Formula, Symmetry, System, Method, Remark, Result
TiNb3C2N2, R3m, +1.5% uniaxial strain along [11-20], PET-OMat-S (machine-learned potential), -, "energy relative to the unstrained cell 2.707 meV/atom; uniaxial stress, positive in tension 5.253 GPa"
trigonal SiGe3, No. 156, "+1.5% (0001) biaxial strain, out-of-plane dimension fixed", DFT (PBEsol), -, "energy relative to the unstrained cell 5.731 meV/atom; mean in-plane stress, positive in tension 2.690 GPa"
monoclinic GeSiO4, No. 3, under uniaxial strain of -1% in the [001] direction, PET-OMAD-S (machine-learned potential), -, "energy relative to the unstrained cell 0.211 meV/atom; uniaxial stress, positive in tension -0.537 GPa"
K2Zn6O7, P42/mnm, -2.4% biaxial strain in the (001) plane, DFT (r2SCAN), -, "energy relative to the unstrained cell 6.756 meV/atom; mean in-plane stress, positive in tension -3.498 GPa"
trigonal Si2GeSn, No. 156, (0001) plane strained biaxially by -1%, DFT (PBE), -, "energy relative to the unstrained cell 2.573 meV/atom; mean in-plane stress, positive in tension -1.563 GPa"
BaSrTi2O6, Pm, "+2.4% biaxial strain in the (001) plane, other dimensions held", CHGNet 0.3.0 (machine-learned potential), -, "energy relative to the unstrained cell 11.43 meV/atom; mean in-plane stress, positive in tension 5.794 GPa"
tetragonal NaLaHf2O6, No. 121, (110) plane strained biaxially by +1%, DFT (r2SCAN), doubtful, energy relative to the unstrained cell 2.958 meV/atom
Pd3Ni3GeSi2, P-6, +1.5% biaxial strain in the (0001) plane, SevenNet-l3i5 (machine-learned potential), -, "energy relative to the unstrained cell 2.387 meV/atom; mean in-plane stress, positive in tension 1.890 GPa"
rhombohedral Zn2SeTe, No. 160, under uniaxial strain of +2% in the [0001] direction, Stillinger-Weber (force field), -, "energy relative to the unstrained cell 3.007 meV/atom; uniaxial stress, positive in tension 1.823 GPa"
rhombohedral SiGe, No. 166, (10-10) plane strained biaxially by +2%, PET-OMat-S (machine-learned potential), -, "energy relative to the unstrained cell 8.541 meV/atom; mean in-plane stress, positive in tension 3.035 GPa"
orthorhombic Ga3AlSb3As, No. 38, (001) plane strained biaxially by -1.2%, DFT (PBE), -, "energy relative to the unstrained cell 2.287 meV/atom; mean in-plane stress, positive in tension -1.035 GPa"
LiBiTiSnO6, R3, +2.25% uniaxial strain along [11-20], DFT (r2SCAN), -, "energy relative to the unstrained cell 0.578 meV/atom; uniaxial stress, positive in tension 0.838 GPa"
trigonal Si3CGe2, No. 156, "-1.5% (10-10) biaxial strain, out-of-plane dimension fixed", DFT (PBEsol), doubtful, energy relative to the unstrained cell 6.252 meV/atom
rhombohedral GaSc3O6, No. 146, (0001) plane strained biaxially by -0.5%, PET-OMat-S (machine-learned potential), -, "energy relative to the unstrained cell 0.636 meV/atom; mean in-plane stress, positive in tension -1.770 GPa"
WTe2, -, "sheet, -0.8% biaxial strain in its plane", LAK, -, "energy relative to the unstrained cell 1.647 meV/atom; mean in-plane stress, positive in tension -0.860 N/m"
monoclinic nickel diphosphide, -, (100) plane strained biaxially by -0.8%, MACE-MPA-0+D3(BJ) (machine-learned potential), -, "energy relative to the unstrained cell 2.524 meV/atom; mean in-plane stress, positive in tension -3.618 GPa"